Calculated properties

At the r2SCAN+rVV10 level, the (11-20) facet of trigonal Se [P3121] (outermost layer 2 Se, subsurface Se, from the bulk band edges) shows an electron affinity (EA) of 4.10 eV. When Se (P3121) is measured, the electron affinity is 3.7 eV.
At the HSE06 hybrid DFT level, the (21-30) surface of MgZn7O8 [P3m1] (ending in half a plane of Zn2O2 over half a plane of Zn2O2, half a plane of Zn2O2, MgO (out of MgZnO2) and Zn2O2, from the bulk band edges) shows an electron affinity (EA) of 4.25 eV.
At the r2SCAN+rVV10 level, the (110) facet of Ba2SnS4 [Ama2] (outermost layer S, subsurface S and S, from the bulk band edges) shows an electron affinity (EA) of 3.41 eV.
At the r2SCAN meta-GGA level, the (101) facet of Nb2Ir2InSb [I-42d] (outermost layer Ir, subsurface NbSb, from the bulk band edges) shows an electron affinity (EA) of 3.85 eV.
At the r2SCAN+rVV10 level, the (001) surface of Tl2Se3 [C2/c] (ending in Se over Se and Tl, from the bulk band edges) shows an electron affinity (EA) of 4.25 eV.
According to r2SCAN+U, the (001) surface of Ca2ScWO6 [P21/c] (ending in 2 O over ScW, from the bulk band edges) has an electron affinity (EA) of 2.81 eV.
According to r2SCAN meta-GGA, the (101) surface of SrAgSeF [P4/nmm] (ending in Se over AgF, from the bulk band edges) has an electron affinity (EA) of 3.90 eV.
According to r2SCAN meta-GGA, the (311) facet of half-Heusler DyPtSb (outermost layer half a layer of Dy, subsurface Sb, from the bulk band edges) (remark: 4f levels left out) has an electron affinity (EA) of 2.71 eV.
According to r2SCAN meta-GGA, the (0001) facet of La2ZnSnO6 [R-3] (outermost layer half a layer of Zn, subsurface LaO3, from the bulk band edges) has an electron affinity (EA) of 1.37 eV.
According to HSE06 hybrid DFT, the (013) surface of Hg(NO3)I [Pnma] (ending in half a plane of I over half a plane of O, half a plane of O, half a plane of N, half a plane of O, half a plane of Hg, half a plane of Hg, half a plane of O, half a plane of N, half a plane of O, half a plane of O, half a plane of I and I, from the bulk band edges) has an electron affinity (EA) of 4.14 eV.
According to r2SCAN meta-GGA, the (110) facet of pyrochlore Gd2Ti2O7 (outermost layer half a layer of GdTi, subsurface 2 O, from the bulk band edges) has an electron affinity (EA) of 2.96 eV.
According to HSE06 hybrid DFT, the (40-3) surface of La2AgP2O [C2/m] (ending in P over O, from the bulk band edges) has an electron affinity (EA) of 3.31 eV.
According to r2SCAN meta-GGA, the (110) surface of CsSbF4 [Pbam] (ending in Cs over F, from the bulk band edges) has an electron affinity (EA) of 0.88 eV.
According to r2SCAN+rVV10, the (010) facet of C10H15CaNO9P2 [P-1] (outermost layer 2 H (out of 3 H), subsurface O, H, H (out of 3 H), H2O2, H, C2H and C4HO4, from the bulk band edges) has an electron affinity (EA) of 2.57 eV.
At the HSE06 hybrid DFT level, the (001) facet of AlOCl [Pmmn] (outermost layer Cl, subsurface Al, from the bulk band edges) shows an electron affinity (EA) of 1.42 eV.
According to r2SCAN meta-GGA, the (111) facet of zinc-blende Ge0.5Si0.5 [F-43m] (outermost layer Si, subsurface Ge, from the bulk band edges) has an electron affinity (EA) of 4.27 eV.